crystal, case, theory, remark, result
clean W(110) surface, "Cl atom (bonded to Si) of intact adsorbed SiCl4, surface coverage 0.88 nm⁻²", r2SCAN ΔSCF on r2SCAN+rVV10 geometries, "not checked against measurements; at best metastable, as a reacted form is lower", "initial-state part of the Cl 2p3/2 shift (relative to Cl bonded to Si in gaseous SiCl4, after adding the adsorbate-free surface's work function) 1.28 eV"
clean Rh(111) surface, "Cl atom (bonded to Nb) of intact adsorbed NbCl5, surface coverage 1.01 nm⁻²", r2SCAN ΔSCF on r2SCAN+rVV10 geometries, "not checked against measurements; at best metastable, as a reacted form is lower", "initial-state part of the Cl 2p3/2 shift (relative to Cl bonded to Nb in gaseous NbCl5, a mean over 5 such atoms, after adding the adsorbate-free surface's work function) -1.30 eV"
"(2×1)-reconstructed Ge(100) surface with one Ge–OH and one Ge–H per dimer, all Ge–OH on the same side of the row", "Cl atom (in ClF, which has no bond to the surface; bonded to F) of reacted ClF3 (split into ClF (with no bond to the surface) and 2 × F (on Ge)), surface coverage 0.78 nm⁻²", r2SCAN ΔSCF on r2SCAN+rVV10 geometries, not checked against measurements; other products may be lower, initial-state part of the Cl 2p3/2 shift (relative to Cl bonded to 3 F in gaseous ClF3) -4.52 eV
"Si(100)-(2×1), with one OH and one H on each dimer, and every OH on the same side of the row", "Cl atom (in a molecule with no bond to the surface; bonded to 3 F) of intact adsorbed ClF3, coverage 0.85 per nm²", r2SCAN ΔSCF on r2SCAN+rVV10 geometries, "not checked against measurements; the surface is metastable, as it has a lower form; at best metastable, as a reacted form is lower; functionals disagree widely", initial-state part of the Cl 2p3/2 shift (relative to Cl bonded to 3 F in gaseous ClF3) -1.17 eV